A (11-20)-cut slab of Sc2SiS (~7 Å thick ({110} of the parent cubic lattice), outermost Sc replaced by In) was studied in rev-vdW-DF2 (remark: doubtful), where its near-Fermi-level density of states (DOS, window half-width ≈ 0.2 eV) equals 0.238 states/eV per atom. Within HSE12s, an Ag3Cu2Al3(11-20) slab (#160) (5.7 Å thick) is found to have a near-Fermi-level density of states (DOS, window half-width ≈ 0.2 eV) of 0.284 states/eV per atom. Within LDA, a Sc2CoSiGe(010) slab (#12) (7.9 Å thick) is found to have a near-Fermi-level density of states (DOS, window half-width ≈ 0.2 eV) of 0.965 states/eV per atom. Within BEEF-vdW, a Co2AgSn4(10-11) slab (#166) (10.7 Å thick) is found to have a near-Fermi-level density of states (DOS, window half-width ≈ 0.2 eV) of 0.773 states/eV per atom. Within r²SCAN, a HfMoGe(001) slab (#62) (8.3 Å thick) is found to have a near-Fermi-level density of states (DOS, window half-width ≈ 0.2 eV) of 0.580 states/eV per atom. Sc5RhAu4 (#123) was studied in HSE06, where its near-Fermi-level density of states (DOS, window half-width ≈ 0.2 eV) equals 0.498 states/eV per atom. Within r²SCAN, the (010) surface of Ag4CuIn (Amm2) (4.4 Å film) is found to have a near-Fermi-level density of states (DOS, window half-width ≈ 0.2 eV) of 0.423 states/eV per atom. a GaGeSb(10-11) slab (#166) (14.5 Å thick) was studied in HSE06, where its near-Fermi-level density of states (DOS, window half-width ≈ 0.2 eV) equals 0.223 states/eV per atom. Within HSE06, the (10-10) surface of Ti3Cu4Si2 (P-62m) (15.7 Å film) is found to have a near-Fermi-level density of states (DOS, window half-width ≈ 0.2 eV) of 0.352 states/eV per atom. Within HSE06, a free-standing 2D crystal of Zr3NbS8 (#166) (2 monolayers) is found to have a near-Fermi-level density of states (DOS, window half-width ≈ 0.2 eV) of 0.370 states/eV per atom. Y3RuAl3Sn2 (#189) was studied in r²SCAN+SOC, where its near-Fermi-level density of states (DOS, window half-width ≈ 0.2 eV) equals 0.284 states/eV per atom. Within HSE06, a MgYAu2(10-10) slab (#194) (12.0 Å thick) (remark: doubtful) is found to have a near-Fermi-level density of states (DOS, window half-width ≈ 0.2 eV) of 0.422 states/eV per atom. Within r²SCAN, a PtPdCu2(110) slab (#225) (6.3 Å thick) (remark: doubtful) is found to have a near-Fermi-level density of states (DOS, window half-width ≈ 0.2 eV) of 1.236 states/eV per atom. Within GGA-PBEsol, an IrPd2Zn5(100) slab (#139) (9.7 Å thick) (remark: doubtful) is found to have a near-Fermi-level density of states (DOS, window half-width ≈ 0.2 eV) of 0.393 states/eV per atom. Within vdW-DF3-opt2, a Pd2Au3Sn2(100) slab (#12) (9.2 Å thick) (remark: doubtful) is found to have a near-Fermi-level density of states (DOS, window half-width ≈ 0.2 eV) of 0.290 states/eV per atom. a PdAu2(11-20) slab (#166) (8.5 Å thick) was studied in AM05, where its near-Fermi-level density of states (DOS, window half-width ≈ 0.2 eV) equals 0.517 states/eV per atom. a L12 TaRh3(111) slab (6.7 Å thick) was studied in r²SCAN, where its near-Fermi-level density of states (DOS, window half-width ≈ 0.2 eV) equals 0.954 states/eV per atom. a TaNbN(010) slab (#11) (9.3 Å thick) was studied in vdW-DF3-opt1, where its near-Fermi-level density of states (DOS, window half-width ≈ 0.2 eV) equals 0.594 states/eV per atom. a Ti5Ru4Cu(101) slab (#83) (11.1 Å thick) was studied in r²SCAN+SOC, where its near-Fermi-level density of states (DOS, window half-width ≈ 0.2 eV) equals 0.753 states/eV per atom. A (010)-cut slab of Au2Zn2Al (about 14 Å thick, orientation given in the ordered crystal's axes, with palladium in place of the outermost gold) was studied in WC (remark: doubtful: the cells may differ in a second way, such as a distortion that only some of them made, so their differences needn't come from the stated change), where its near-Fermi-level density of states (DOS, window half-width ≈ 0.2 eV) equals 0.303 states/eV per atom. Within r²SCAN, Ca3La4 (#139) is found to have a near-Fermi-level density of states (DOS, window half-width ≈ 0.2 eV) of 1.225 states/eV per atom. The (110) surface of Mn2Fe3Pt2Ni3 (P4mm) (5.5 Å film) was studied in HSEsol (remark: not the ground state; doubtful), where its near-Fermi-level density of states (DOS, window half-width ≈ 0.2 eV) equals 0.289 states/eV per atom and its degree of spin polarisation around EF equals -15.84 %. Within LDA, a free-standing 2D crystal of ordered HfSe1.2Te0.8 (#8) (1L nanosheet) is found to have a near-Fermi-level density of states (DOS, window half-width ≈ 0.2 eV) of 0.157 states/eV per atom. an Ag3Te2(001) slab (#113) (15.4 Å thick) was studied in GGA-PBEsol, where its near-Fermi-level density of states (DOS, window half-width ≈ 0.2 eV) equals 0.655 states/eV per atom. Within LDA, a CaAg2Sn(001) slab (#59) (10.6 Å thick) is found to have a near-Fermi-level density of states (DOS, window half-width ≈ 0.2 eV) of 0.287 states/eV per atom. TaV2Si6 (C222) was studied in LDA, where its near-Fermi-level density of states (DOS, window half-width ≈ 0.2 eV) equals 0.490 states/eV per atom. a Cs2BiF6(111) slab (#225) (5.4 Å thick) was studied in r²SCAN (remark: doubtful: the average over energy may be far from the value at the Fermi level itself, and can even change the other way), where its near-Fermi-level density of states (DOS, window half-width ≈ 0.2 eV) equals 0.552 states/eV per atom. Within rVV10, ScGeTe3 (#11) is found to have a near-Fermi-level density of states (DOS, window half-width ≈ 0.2 eV) of 0.531 states/eV per atom. Within HSE12, PdAg5 (Cmmm) is found to have a near-Fermi-level density of states (DOS, window half-width ≈ 0.2 eV) of 0.200 states/eV per atom. Within TM, TiVMo2N4 (#187) is found to have a near-Fermi-level density of states (DOS, window half-width ≈ 0.2 eV) of 0.406 states/eV per atom. a HfZr2(11-20) slab (#191) (9.9 Å thick) was studied in BLYP, where its near-Fermi-level density of states (DOS, window half-width ≈ 0.2 eV) equals 1.386 states/eV per atom. Within r²SCAN, a C40 TaSi2(11-20) slab (#181) (5.6 Å thick) is found to have a near-Fermi-level density of states (DOS, window half-width ≈ 0.2 eV) of 0.520 states/eV per atom.